Computed values

Formula, Symmetry, System, Functional, Remark, Result
2H-tungsten(IV) selenide, "P63/mmc, No. 194", "oxygen–hydrogen defect pair (O_Se–H_i), 2H polytype, at the measured lattice, charge +1, C3v symmetry, local vibrational mode: the 3rd highest of 4", r2SCAN, -, change in harmonic wavenumber upon deuteration at the defect's H site -12.9 cm⁻¹; harmonic isotopic frequency ratio ω_H/ω_D (D substituted for the H atom of the defect) 1.028; ν_harm(¹⁸O) − ν_harm(¹⁶O) for isotopic substitution of the defect O -24.2 cm⁻¹
cubic diamond (carbon), -, "boron–magnesium defect pair (B_C–Mg_C), charge 0, Cs but nearly C3v symmetry, local vibrational mode: the highest of 2, mainly a stretch of C-B", r2SCAN, -, Δω_harm (¹¹B→¹⁰B at defect B) 23.8 cm⁻¹; isotopic shift Δω in the harmonic approximation (¹³C relative to ¹²C at a site 1.51 Å from the B of the defect) -14.7 cm⁻¹
zinc-blende gallium monophosphide, -, "oxygen–vacancy defect pair (O_P–V_Ga), charge 0, C3v symmetry, local vibrational mode: the highest of 2, 2-fold degenerate", r2SCAN, -, ν_harm(¹⁸O) − ν_harm(¹⁶O) for isotopic substitution of the defect O -21.3 cm⁻¹
cubic Y2O3, Ia-3, "Si on Y's site next to interstitial O, charge +1, C1 symmetry, local vibrational mode: the 4th highest of 5", r2SCAN, "its lab check passed, but had no case like this", isotopic shift Δν in the harmonic approximation (³⁰Si relative to ²⁸Si at the Si atom of the defect) -3.5 cm⁻¹
ZB indium monophosphide, -, "silicon–vacancy defect pair (Si_In–V_P), charge 0, Cs symmetry, local vibrational mode: the 2nd highest of 6", r2SCAN, -, isotopic shift Δν in the harmonic approximation (³⁰Si relative to ²⁸Si at the Si atom of the defect) -4.4 cm⁻¹
quartz-type germanium(IV) oxide, -, "vacancy–hydrogen defect pair (V_O–H_i), charge +1, C1 symmetry, local vibrational mode: the highest of 4, mainly a stretch of O-H", r2SCAN, "rough, as the stretch pulls hard on its neighbours", change in harmonic wavenumber upon deuteration at the defect's H site -867.9 cm⁻¹; harmonic isotopic frequency ratio ω_H/ω_D (D substituted for the H atom of the defect) 1.371; ¹⁶O → ¹⁸O isotope shift of the harmonic frequency for an O atom 1.00 Å from the defect H atom -11.2 cm⁻¹
bixbyite diindium trioxide, "Ia-3, No. 206", "magnesium–silicon defect pair (Mg_In–Si_In), charge 0, C1 symmetry, local vibrational mode: the 4th highest of 6 found about its light atoms, mainly a stretch of O-Si", r2SCAN, "its lab check passed, but had no case like this; the structure may be metastable in r2SCAN; further local modes may be missing", isotopic shift Δν in the harmonic approximation (³⁰Si relative to ²⁸Si at the Si atom of the defect) -4.8 cm⁻¹; ¹⁶O → ¹⁸O isotope shift of the harmonic frequency for an O atom 1.70 Å from the defect Si atom -14.3 cm⁻¹
fluorite calcium difluoride, -, "oxygen–vacancy defect pair (O_F–V_F), charge -1, C2v symmetry, local vibrational mode: the 2nd highest of 3", r2SCAN, -, ν_harm(¹⁸O) − ν_harm(¹⁶O) for isotopic substitution of the defect O -15.2 cm⁻¹
zircon-type hafnium(IV) silicate, -, "nitrogen–vacancy defect pair (N_O–V_O), charge +3, C1 symmetry, local vibrational mode: the 2nd highest of 2, in a phonon gap", r2SCAN, "its lab check passed, but had no case like this", Δω_harm (¹⁴N → ¹⁵N at the defect N) -17.5 cm⁻¹
zinc-blende gallium monoarsenide, "F-43m, No. 216", "nitrogen–silicon defect pair (N_As–Si_As), charge -1, Cs symmetry, local vibrational mode: the 2nd highest of 6", r2SCAN, -, Δω_harm (¹⁴N → ¹⁵N at the defect N) -14.3 cm⁻¹
4H-carborundum, -, "silicon–silicon defect pair (Si_C–Si_C), 4H polytype, charge +1, Cs symmetry, local vibrational mode: the highest of 3, in a phonon gap", r2SCAN, "its lab check passed, but had no case like this", isotopic shift Δν in the harmonic approximation (³⁰Si relative to ²⁸Si at the Si atom of the defect) -3.8 cm⁻¹
alpha-Al2O3, R-3c, "Hf on Al's site next to interstitial O, charge -1, C1 symmetry, local vibrational mode: the 2nd highest of 3, mostly of atoms other than the defect's O", r2SCAN, "its lab check passed, but had no case like this", ν_harm(¹⁸O) − ν_harm(¹⁶O) for isotopic substitution of the defect O -2.0 cm⁻¹